DFT results

hydrogen interstitial (H_i) in amorphous In-W oxide with In:W = 14:1, independent structural model 2 with 156 atoms by HSE06 (remark: a learned potential made the glass; not checked against measurements; the RPA puts such levels lower in energy) -> thermodynamic transition level (+1/-1) below E_C (most favorable site per charge state, only hydride configurations at q = -1) -0.88 eV, defect level +1/-1 below E_C (positive = below the CBM), with each charge state at its minimum-energy site -0.63 eV
self-trapped holes (a peroxide at charge +2) in amorphous In-Ga-Zn oxide (In:Ga:Zn = 2:3:1), on atoms within a few Å of an O site at the top of the valence band, originally bonded to Ga at 1.90 Å, Zn at 1.96 Å, In at 2.09 Å by HSE06 (relaxed in HSE06) (remark: a learned potential made the glass; not checked against measurements, and a related check on crystals missed; one site in one model) -> (2+/0) transition level below the conduction band 1.59 eV, (2+/1+) double donor level below the conduction band 1.09 eV, (2+/0) transition level above the valence band 1.30 eV, (2+/1+) double donor level above the valence band 1.80 eV
interstitial O in amorphous In-Ga-Zn oxide (In:Ga:Zn = 2:1:2), at a site where it rests at charge 0 as a peroxide ion, with O bonded to Ga at 2.12 Å, In at 2.23 Å, and O bonded to Ga at 1.94 Å, Zn at 1.97 Å by DD-PBE0 (remark: a learned potential made the glass; not checked against measurements, and a related check on crystals missed; a single hole may be bound too weakly; one site in one model; includes a lasting rearrangement of the glass) -> (0/1−) acceptor level below the conduction band 0.89 eV, (1−/2−) double acceptor level below the conduction band 1.75 eV, (0/1−) acceptor level above the valence band 2.32 eV, (1−/2−) double acceptor level above the valence band 1.46 eV
F on O's site in amorphous In-Ga-Zn oxide (In:Ga:Zn = 1:3:6), at an O site originally bonded to Zn at 1.92 Å, Zn at 1.97 Å, Ga at 2.03 Å, In at 2.23 Å by DD-PBE0 (remark: a learned potential made the glass; not checked against measurements; one site in one model; one of its charges may have a lower form; the ion has left its site, so it's more like an interstitial near a neutral vacancy; a lower form of another sort isn't counted) -> (1+/1−) transition level below the conduction band 0.02 eV
alpha-gallium oxide (R-3c), point defect Si_{O} by HSE06 (remark: an unsure finite-size correction; the host's gap may be too narrow) -> (6+/4+) transition level below the conduction band 2.25 eV
one Cl atom replacing one O atom in amorphous Ga-Zn oxide (Ga:Zn atomic ratio 2:1), mean across sites by HISS (remark: a learned potential made the glass; not checked against measurements; some of its traps are shallow in r2SCAN, and may ionise in a larger cell) -> (1+/1−) transition level below the conduction band 0.14 eV
O interstitial in amorphous InGaZnO4 (cooling rate 270 K/ps), site stable as a peroxide at charge 0, O coordinated by Ga (1.98 Å) and Ga (2.12 Å), its partner O by In (2.09 Å) and In (2.22 Å) by HISS (remark: a learned potential made the glass; not checked against measurements, and a related check on crystals missed; a single hole may be bound too weakly; one site in one model; includes a lasting rearrangement of the glass; a lower form of another sort isn't counted) -> (1−/2−) double acceptor level below the conduction band 2.35 eV, (1−/2−) double acceptor level above the valence band 0.84 eV
a-In-Ga-Zn-O (In:Ga:Zn = 1:1:4) containing an O_i defect, site hosting a peroxo group at defect charge 0, one O having Zn and In neighbors at 2.00 and 2.20 Å respectively, its partner two Zn at 1.97 and 1.99 Å by r2SCAN (remark: a learned potential made the glass; not checked against measurements, and a related check on crystals missed; the RPA puts such levels lower in energy; one site in one model; includes a lasting rearrangement of the glass) -> (0/2−) transition level below the conduction band 0.80 eV
2H-molybdenum disulfide, point defect Sr_{Mo} by DD-RSH-CAM (remark: a lower state may be missing; the carriers may be the host's own) -> (1−/2−) double acceptor level below the conduction band 0.49 eV
one F atom replacing one O atom in amorphous In-Zn oxide (In:Zn atomic ratio 2:1), at an O site with original Zn–O bonds of 1.89 and 1.98 Å and In–O bonds of 2.15 and 2.18 Å by HSE06 (remark: a learned potential made the glass; not checked against measurements; one site in one model; one of its charges may have a lower form; includes a lasting rearrangement of the glass) -> (1+/1−) transition level below the conduction band -1.36 eV
oxygen interstitial (O_i) in amorphous Ga-Zn oxide with Ga:Zn = 5:1, site whose relaxed geometry at charge 0 is a peroxide anion, cation neighbors Ga at 1.92 and 2.02 Å for one O, Zn at 1.99 Å and Ga at 2.05 Å for its partner by HSE06 (remark: a learned potential made the glass; not checked against measurements, and a related check on crystals missed; a single hole may be bound too weakly; one site in one model) -> (0/1−) acceptor level below the conduction band 1.81 eV, (1−/2−) double acceptor level below the conduction band 2.00 eV, (0/1−) acceptor level above the valence band 1.58 eV, (1−/2−) double acceptor level above the valence band 1.40 eV
interstitial O in amorphous In-Zn oxide (In:Zn = 5:1), at a site where it rests at charge 0 as a peroxide ion, with O bonded to In at 2.26 Å, In at 2.33 Å, and O bonded to Zn at 2.06 Å, In at 2.29 Å, In at 2.36 Å by r2SCAN (remark: a learned potential made the glass; not checked against measurements, and a related check on crystals missed; a single hole may be bound too weakly; one site in one model; includes a lasting rearrangement of the glass; a lower form of another sort isn't counted) -> (1−/2−) double acceptor level below the conduction band 0.61 eV, (1−/2−) double acceptor level above the valence band 0.08 eV